Calculated properties

compound & space group & system & method & hole effective mass m$_{h}$* harmonically averaged over directions [m0] \\
\hline
wurtzite MgO & - & pressure: 1.5 GPa & WC & 0.847 \\
HfSi3O8 & P2/m & - & PBEsol & 1.613 \\